Q: What does ωB97X-D3(BJ) give for the gas-phase ligand exchange Ti(N(CH3)2)4 + SiH(CH3)3 → TiH(N(CH3)2)3 + Si(CH3)3(N(CH3)2)?
A: The Ti–N interatomic distance for the bond that reacts in the first reactant is 1.90 Å, the BO_Mayer(Ti–N) of the reacting bond in reactant 1 is 0.96, the Hirshfeld stockholder charge of the first reactant's titanium atom is 0.51 e, the R_Si–H (reacting bond in reactant 2) is 1.49 Å, the second-reactant Mayer bond order for the Si–H bond that undergoes reaction is 0.94 and the net atomic charge of Si in the second reactant from Hirshfeld analysis is 0.36 e.

Task: estimate the ωB97X-D3(BJ) result for the gas-phase reaction Ti(N(CH3)2)4 + SiH3NHSiH3 → Ti(N(SiH3)2)(N(CH3)2)3 + HN(CH3)2 (second reactant: a molecular model of an imide bridge; surface modeled: silicon nitride).
Answer: Ti–N interatomic distance for the bond that reacts in the first reactant 1.90 Å, BO_Mayer(Ti–N) of the reacting bond in reactant 1 0.96, Hirshfeld stockholder charge of the first reactant's titanium atom 0.51 e, R_H–N (reacting bond in reactant 2) 1.01 Å and second-reactant Mayer bond order for the H–N bond that undergoes reaction 0.91

Task: estimate the ωB97X-D3(BJ) result for the reactant complex of the gas-phase protolysis Ti(N(CH3)2)2Cl2 + CH3OH → Ti(N(CH3)2)(CH3O)Cl2 + HN(CH3)2 (singlet).
Answer: d(Ti–N) for the bond broken by the reaction 1.85 Å, Ti–N Mayer BO (bond cleaved in the reaction) 1.15, d(H–O) for the bond broken by the reaction 0.97 Å, H–O Mayer BO (bond cleaved in the reaction) 0.93, Ti-O bond distance (bond that forms during the reaction) 2.33 Å and bond order (Mayer) of the Ti–O bond formed on going from reactants to products 0.26

Task: estimate the B3LYP-D4/C-PCM result for the third transition state in the aqueous cleavage of the Ti-N bond of Ti(OH)3-NHTi(OH)3 (a cluster model of the oxidised surface of a nitride of Ti) by H2PO4⁻ (3 further explicit waters, etchant at 1 mol/L, a path on which the metal first binds the new group; at this point: Ti-N breaks).
Answer: d(Ti–N) for the bond to the leaving group 3.157 Å and magnitude of the unstable-mode frequency 52 cm⁻¹